Computed values

PBEsol predicts that the Ti$_2$GaC MAX phase(10$\bar{1}$0) surface has a work function of 3.98 eV.
r2SCAN gives the ZrCuSi(210) surface [Pnma, orthorhombic] a work function of 4.23 eV.
r2SCAN predicts that the Nd$_3$CuGe$_2$(100) surface [Pnma, orthorhombic] has a work function of 3.18 eV.
r²SCAN+rVV10 predicts that the Sc$_{10}$Ge$_3$Sb$_3$(10$\bar{1}$2) surface [P$\bar{6}$2m, hexagonal] has a work function of 3.69 eV.
RPBE gives the AgSn$_3$Se$_4$(201) surface [Cmmm, orthorhombic] a work function of 4.46 eV.
r2SCAN predicts that the LiWO$_3$(11$\bar{2}$0) surface [R3c, rhombohedral] has a work function of 4.17 eV.
PBEsol gives the (102) surface of NbCoB2 [Pnma] (no spin) a work function of 3.81 eV.
r2SCAN gives the ScCoC$_2$(111) surface [P4/nmm, tetragonal] (no spin) a work function of 3.94 eV.
r²SCAN+rVV10 predicts that the InBi$_2$Te(110) surface [P4/mmm, tetragonal] has a work function of 4.28 eV.
PBEsol predicts that the Hf$_4$AlN$_2$(130) surface [Cmcm, orthorhombic] has a work function of 3.81 eV.
r²SCAN+rVV10 predicts that the (112) surface of ZrNbAl6 [P4/mmm] has a work function of 4.02 eV.
r2SCAN predicts that the Ti$_4$TaAl$_3$(321) surface [I4/mcm, tetragonal] has a work function of 4.12 eV.
r2SCAN gives the Sc$_3$ReO(10$\bar{2}$) surface [C2/m, monoclinic] a work function of 3.07 eV.
r2SCAN gives the Nb$_2$MoB$_2$(100) surface [P4/mbm, tetragonal] a work function of 4.00 eV.
r2SCAN gives the (103) surface of Hf3OsCu2 [P4/mmm] a work function of 4.01 eV.
LDA gives the D022 TaGa$_3$(110) surface a work function of 4.27 eV.
PBEsol gives the antiperovskite Cr$_3$GaN(310) surface (no spin) a work function of 4.50 eV.
r²SCAN+rVV10 predicts that the Sc$_2$OsRh(211) surface [Fm$\bar{3}$m, cubic] has a work function of 3.71 eV.
r2SCAN predicts that the MoGe$_2$(10$\bar{1}$0) surface [P6$_2$22, hexagonal] has a work function of 4.30 eV.
Measurements on ZrB2 (P6/mmm) find a work function of 3.6 eV (thermionic emission). r2SCAN predicts that the AlB2-type ZrB$_2$(11$\bar{2}$2) surface has a work function of 3.73 eV.
r2SCAN gives the (113) surface of Mg3RhSn [Cmcm] a work function of 3.93 eV.
r2SCAN gives the Sc$_2$RuZn$_3$(01$\bar{1}$2) surface [R$\bar{3}$m, rhombohedral] a work function of 3.68 eV.
r2SCAN gives the (013) surface of Mg6GaSn2 [Immm] a work function of 3.79 eV.
r2SCAN predicts that the SrPd$_5$(21$\bar{3}$1) surface [P6/mmm, hexagonal] has a work function of 4.17 eV.
PBEsol predicts that the Ca$_2$In(101) surface [Pnma, orthorhombic] has a work function of 3.20 eV.
r2SCAN gives the V$_2$CrRe(211) surface [Fm$\bar{3}$m, cubic] a work function of 4.06 eV.
r²SCAN+rVV10 predicts that the (010) surface of Pb8Sn7IrTe16 [Cm] has a work function of 4.18 eV.
r2SCAN gives the LuAg$_4$(121) surface [I4/m, tetragonal] a work function of 4.06 eV.
r2SCAN gives the HfVIr(130) surface [Cmcm, orthorhombic] a work function of 4.06 eV.
r2SCAN gives the (115) surface of Fe4Ni [Fmmm] a work function of 4.86 eV.
r2SCAN gives the (010) surface of Zr3NiB3 [Cmcm] (no spin) a work function of 3.42 eV.
When Bi (R-3m) is measured, the work function is 4.22 eV (relatively uncertain, photoemission). r²SCAN+rVV10 gives the rhombohedral Bi(0001) surface a work function of 4.12 eV.